At the PBEsol+DMFT level, Y8FeSb3Se4 (R-3m) shows a computed band gap of 0.00 eV.
At the HSE level, a neutral bromine-site vacancy (V_{Br}) in PdFr2Br6 (#225) (36-atom cell) shows a computed widest gap in the density of states around E_F of 1.352 eV, a computed ε(lowest unoccupied) − ε(highest occupied) of 1.352 eV, a total magnetic moment per cell of 1 Bohr magnetons and a largest on-site spin moment of 0.459 Bohr magnetons.